Cd2SnGeAs4 in #5 / MS-PBEl / atomic volume: 27 Å³/atom
BaGaP2O8 in #12, Si incorporated on the P sublattice (SiP), 1 out of 6 / N12 / electronic density of states near the Fermi level (within about 0.4 eV): 0.786 states/eV per atom
Zn4HfSn3O12 in P-1 / DSH / calculated band gap: 4.4 eV
NaIn2I3(0 0 1) surface in #71, slab thickness = 21.5 Å / TM / ionization potential (IP): 4.9 eV
V3Mn4Ga in #47, Pb incorporated on the Ga sublattice (Pb_Ga), 1 out of 4 / optPBE-vdW (remark: doubtful: the result may owe much to the strain of another method's geometry) / electronic density of states near the Fermi level (within about 0.4 eV): 0.830 states/eV per atom / DOS spin polarization near EF: 2.30 % / net spin magnetic moment per cell: 14.55 μB / largest single-site spin moment (m_max): 2.278 μB
Nb3Au2 in I4/mmm, Ge substituting for Au, 1 in 10 / SevenNet-l3i5 (machine-learned potential) / energy of substitution: 0.1 eV
MgMo4Ir5 in #123, neutral Ir-site vacancy (VIr) (site 3 of 3), 40-atom simulation cell, with respect to the elemental phases / r²SCAN+SOC (remark: doubtful: it includes the strain energy of another functional's geometry) / E_form: 3.4 eV
Ca2Ir2Al3 in #12 / OFR2 / electronic density of states near the Fermi level (within about 0.4 eV): 0.468 states/eV per atom
ordered Ta0.5Nb0.5Ru3 in #139, neutral Ta-site vacancy (VTa), 32-atom simulation cell, with respect to the elemental phases / SevenNet-0 (machine-learned potential) / E_form: 3.7 eV
In2AlPSb2(1 0 0) surface in #119, slab thickness = 8.8 Å / HSE06 / average nearest-neighbor distance: 2.608 Å / slab thickness between the outermost nuclei: 7.262 Å / smallest interatomic separation: 2.518 Å
BaMgAg2In2 in #12, Sr incorporated on the Ba sublattice (SrBa), 1 out of 4 / PET-OMAD-S (machine-learned potential) / energy of substitution: 0.1 eV
Mn6Co5Ge in #65 / PBEsol+DMFT / largest paramagnetic-state d-shell local moment at long times: 3.113 μB / largest instantaneous d-shell magnetic moment: 3.370 μB
Sc4PtNi3(11-20) surface in #166, slab thickness = 8.9 Å / PBEsol / surface formation energy: 1.4 J m⁻²
CoNiCu2 in P3m1, (11-20) surface, 3.7 Å film / PBEsol / electronic density of states near the Fermi level (within about 0.2 eV): 1.073 states/eV per atom / DOS spin polarization near EF: -68.23 % / largest single-site spin moment (m_max): 1.946 μB
Ge2BiGaTe5 in #160, neutral Ge-site vacancy (VGe) (site 2 of 2), 36-atom simulation cell, with respect to the elemental phases / r2SCAN (remark: doubtful: it includes the strain energy of another functional's geometry) / E_form: 0.3 eV
ordered WS1.4Se0.6, Sb incorporated on the S sublattice (SbS) (site 3 of 7) in a sheet, 1 out of 14 / HSE06 / electron affinity χ: 5.2 eV
hcp Ni in #194, substitutional Au (AuNi), 1 out of 36 / PBEsol / electronic density of states near the Fermi level (within about 0.4 eV): 1.621 states/eV per atom / DOS spin polarization near EF: -70.98 % / largest single-site spin moment (m_max): 0.690 μB
ordered Hf0.5Zr0.5N in #187, W incorporated on the Zr sublattice (WZr), 1 out of 9 / MACE-MPA-0 (machine-learned potential) / energy of substitution: 3.1 eV
La2Rh3Ni in #166, Ag incorporated on the Rh sublattice (AgRh), 1 out of 12 / r2SCAN / electronic density of states near the Fermi level (within about 0.4 eV): 0.613 states/eV per atom
ordered Ta3W0.5Mo0.5 in #139 / SevenNet-l3i5 (machine-learned potential) / lowest zone-center optical phonon frequency (negative if imaginary): 54.18 1/cm
Ba2Au6ZnGa in #166, Al incorporated on the Ga sublattice (AlGa), 1 out of 4 / HSE06 (remark: doubtful: it includes the strain energy of another functional's geometry) / energy of substitution: -0.4 eV
Hf5Co2Au in #140, neutral Hf interstitial (Hf_i), 32 atoms per supercell / LDA / electronic density of states near the Fermi level (within about 0.4 eV): 0.932 states/eV per atom
ScZrTiAl(1 0 0) surface in #129, slab thickness = 10.4 Å / MS1 / electronic density of states near the Fermi level (within about 0.2 eV): 1.204 states/eV per atom
Pd6Sn2Te in #189 / r²SCAN+rVV10 / electronic density of states near the Fermi level (within about 0.4 eV): 0.350 states/eV per atom
Pb3Sn2Se5 in Immm, (001) surface, 10.7 Å film / r²SCAN+rVV10 (remark: doubtful: the gap is so narrow that the bands may be crossed or inverted) / calculated minimum direct band gap: 0.197 eV
Fe3CoPtNi(1 1 0) surface in #99, slab thickness = 3.7 Å / PBEsol / electron work function: 4.9 eV
VRhSb in #216, neutral Rh-site vacancy (v_Rh), 24 atoms per supercell / AM05 / electronic density of states near the Fermi level (within about 0.4 eV): 0.801 states/eV per atom / DOS spin polarization near EF: 67.56 % / net spin magnetic moment per cell: 8.998 μB / largest single-site spin moment (m_max): 1.946 μB
Ti7MoC4 in #160, neutral Ti-site vacancy (VTi) (site 2 of 3), 24 atoms per supercell / PBEsol / electronic density of states near the Fermi level (within about 0.4 eV): 0.587 states/eV per atom
Cs2YbCl4(1 0 0) surface in #139, slab thickness = 10.6 Å / HISS / calculated minimum direct band gap: 3.283 eV
NiCu3(11-20) surface in #166, slab thickness = 5.0 Å / EAM (force field) / surface formation energy: 2.4 J m⁻²
Na4SnSe4(0 0 1) surface in #114, slab thickness = 14.5 Å / r2SCAN / calculated minimum direct band gap: 2.090 eV
Nb2IrSi2 in #127 / LDA / electronic density of states near the Fermi level (within about 0.2 eV): 0.843 states/eV per atom